HSEsol run on trigonal Pb3HfTi2O9 (P-3m1, #164), (10-10) biaxial strain, ε = -3% finished: calculated min. direct gap = 3.245 eV